{"compound": "trigonal Cu-Ga compound Cu3Ga2", "space_group": "P-3m1", "method": "PET-MAD-S 1.6 (machine-learned potential)", "lowest optical phonon at the zone centre (negative if imaginary) [cm⁻¹]": 77.06}
{"compound": "monoclinic Ge2 S3 Se1", "space_group": "Cm", "method": "rVV10", "mean electron effective mass [m_e]": 0.55}
{"compound": "cubic cobalt gallium germanide Co2GaGe", "space_group": "Fm-3m", "method": "HSE06", "density of states within about 0.2 eV of the Fermi level [states/eV per atom]": 0.247, "spin polarisation near the Fermi level [%]": -11.62, "largest spin moment on one atom [μB]": 1.059}
{"compound": "trigonal Hf4 S6 Se4 Sn1", "space_group": "P3m1", "system": "at 0.5 GPa", "method": "r2SCAN+rVV10", "volume [Å³/atom]": 23.2}
{"compound": "monoclinic C7 Ge5", "space_group": "Cm", "method": "LDA", "volume [Å³/atom]": 10.6}
{"compound": "rhombohedral Fe-Ni compound Fe3Ni5", "space_group": "R-3m", "system": "at 2.5 GPa", "method": "PBEsol", "density of states within about 0.2 eV of the Fermi level [states/eV per atom]": 0.890, "spin polarisation near the Fermi level [%]": -44.80, "largest spin moment on one atom [μB]": 2.454}
{"compound": "orthorhombic Nb-Ir-Al compound Nb2Ir5Al", "space_group": "Pmmm", "method": "PBEsol", "formation energy [eV/atom]": -0.63}
{"compound": "monoclinic C8H10N2O3", "space_group": "Cc", "system": "at 4 GPa", "method": "DD-r2SCANH", "theoretical band gap [eV]": 4.51}
{"compound": "PtPd2Tl", "space_group": "P4/mmm", "method": "optB88-vdW", "density of states within about 0.2 eV of the Fermi level [states/eV per atom]": 0.865, "mean Fermi velocity [10⁵ m/s]": 3.317, "shear modulus (Hill average) [GPa]": 33.30, "Young's modulus (Hill average) [GPa]": 92.71, "elastic constant C11 [GPa]": 169.1, "elastic constant C12 [GPa]": 127.0}
{"compound": "orthorhombic strontium tin telluride Sr3SnTe4", "space_group": "Pmm2", "system": "-1% uniaxial strain parallel to [001]", "method": "PET-OMat-S (machine-learned potential)", "energy relative to the unstrained cell [meV/atom]": 0.465, "uniaxial stress, positive in tension [GPa]": -0.390}
{"compound": "trigonal Hf4 Se5 Ta1 Te5", "space_group": "P3m1", "method": "HSE06", "theoretical band gap [eV]": 0.00}
{"compound": "monoclinic Fe-Ir-Rh-Pt compound Fe2IrRh3Pt3", "space_group": "Cm", "system": "(010)-plane biaxial strain: +1.5%", "method": "HSE06", "remark": "not the ground state", "net magnetic moment [μB/atom]": 1.25}
{"compound": "tetragonal Ba2 H2 Se1", "space_group": "I4/mmm", "system": "+1.6% uniaxial strain parallel to [100]", "method": "HSE06", "theoretical smallest direct gap [eV]": 2.950, "energy relative to the unstrained cell [meV/atom]": 1.307, "uniaxial stress, positive in tension [GPa]": 1.156}
{"compound": "W", "space_group": "Pm-3n", "system": "+2% uniaxial strain along [111]", "method": "LDA", "remark": "doubtful: the k-mesh, or the interpolation on it, may be too coarse", "density of states within about 0.2 eV of the Fermi level [states/eV per atom]": 0.376}
{"compound": "trigonal vanadium iron aluminum carbide V3FeAl2C2", "space_group": "P3m1", "system": "(0001)-plane biaxial strain: +1%", "method": "r2SCAN", "density of states within about 0.2 eV of the Fermi level [states/eV per atom]": 0.438, "spin polarisation near the Fermi level [%]": -25.11, "largest spin moment on one atom [μB]": 1.959, "energy relative to the unstrained cell [meV/atom]": 2.308, "mean in-plane stress, positive in tension [GPa]": 3.346}
{"compound": "rhombohedral As6 Ga7 Sb1", "space_group": "R3m", "method": "r2SCAN", "formation energy [eV/atom]": -0.40}
{"compound": "triclinic potassium silver mercury sulfide KAgHgS2", "space_group": "P1", "method": "SevenNet-0 (machine-learned potential)", "volume [Å³/atom]": 28.7}
{"compound": "rhombohedral tantalum vanadium molybdenum oxide TaV2MoO6", "space_group": "R3", "method": "PBEsol", "density of states within about 0.2 eV of the Fermi level [states/eV per atom]": 0.369, "spin polarisation near the Fermi level [%]": 68.28, "largest spin moment on one atom [μB]": 1.336}
{"compound": "monoclinic V-Ag compound V5Ag7", "space_group": "C2/m", "method": "PET-OMat-S (machine-learned potential)", "volume [Å³/atom]": 16.3}
{"compound": "monoclinic Ga2 S5 Sb2 Se1", "space_group": "C2", "method": "r2SCAN", "density [g/cm³]": 3.980, "mean distance to the nearest neighbour [Å]": 2.342, "lattice constant b [Å]": 6.555, "lattice constant c [Å]": 8.741, "β of the conventional cell [°]": 125.0, "mean distance from the Sb site to its 6 nearest neighbours [Å]": 2.946}
{"compound": "tetragonal silver neptunium oxide Ag4NpO5", "space_group": "I4/m", "method": "r2SCAN", "density of states within about 0.2 eV of the Fermi level [states/eV per atom]": 0.266, "shear modulus (Hill average) [GPa]": 24.15, "Young's modulus (Hill average) [GPa]": 66.33, "elastic constant C11 [GPa]": 102.9, "elastic constant C12 [GPa]": 53.02, "elastic constant C13 [GPa]": 82.85}
{"compound": "ZrIrNiSn", "space_group": "R3m", "system": "-1.2% uniaxial strain along [11-20]", "method": "PET-MAD-S 1.6 (machine-learned potential)", "volume [Å³/atom]": 16.9}
{"compound": "CoGa2S4", "space_group": "I-4", "system": "spins parallel", "method": "HSE06", "net magnetic moment [μB/atom]": 0.43}
{"compound": "monoclinic Al4 Se3 Te3", "space_group": "Cm", "method": "vdW-DF-C09", "formation energy [eV/atom]": -0.64}
{"compound": "monoclinic C2 O4 Pb1", "space_group": "C2/c", "system": "(010)-plane biaxial strain: +1.6%", "method": "r2SCAN+rVV10", "energy relative to the unstrained cell [meV/atom]": 1.054, "mean in-plane stress, positive in tension [GPa]": 1.016}
{"compound": "tetragonal sodium bismuth titanium oxide NaBiTi2O6", "space_group": "P4mm", "method": "r2SCAN", "shear modulus (Hill average) [GPa]": 34.51, "Young's modulus (Hill average) [GPa]": 89.42, "energy relative to the C2/c structure [meV/atom]": -47.81, "Poisson's ratio (Hill average)": 0.295, "longitudinal speed of sound in a polycrystal [km/s]": 4.621}
{"compound": "hexagonal C1 Hf2 Se1", "space_group": "P6_3/mmc", "system": "+2.4% equibiaxial strain in (0001), other strain components zero", "method": "WC", "density of states within about 0.2 eV of the Fermi level [states/eV per atom]": 0.188}
{"compound": "cubic manganese iron silicide MnFeSi2", "space_group": "Fm-3m", "method": "PBEsol", "formation energy [eV/atom]": -0.56}
{"compound": "hexagonal Hf-Ti-Al compound Hf2Ti2Al3", "space_group": "P6/mmm", "system": "+3% uniaxial strain parallel to [1-100]", "method": "AM05", "density of states within about 0.2 eV of the Fermi level [states/eV per atom]": 0.510}
{"compound": "L21 FeCo2Ga", "method": "r2SCAN", "lattice constant a [Å]": 5.669, "density [g/cm³]": 8.877, "mean distance to the nearest neighbour [Å]": 2.455, "shortest distance from Fe to its first shell of neighbours [Å]": 2.455, "longest distance from Fe to its first shell of neighbours [Å]": 2.455, "measured": "a = 5.737 Å (L2_1)"}
{"compound": "rhombohedral yttrium selenide Y3Se2", "space_group": "R-3m", "method": "MS1", "volume [Å³/atom]": 26.9}
{"compound": "monoclinic Ag2 O6 P1 V1", "space_group": "C2/m", "system": "(100)-plane biaxial strain: -1%", "method": "HLE17", "hole mass (harmonic mean over directions) [m_e]": 3.517}